Calculated properties

Calculations on Cu$_2$GaTe$_4$Zn (space group #39) with MACE-MPA-0 (machine-learned potential) yield a S-wave velocity of the polycrystalline material of 1.774 km s⁻¹ and a Debye temperature derived from elastic moduli of 194.4 K. With DFT-PBEsol, we obtain for FeGa5 (space group I4/mcm) a S-wave velocity of the polycrystalline material of 1.930 km s⁻¹ and a Debye temperature derived from elastic moduli of 259.8 K.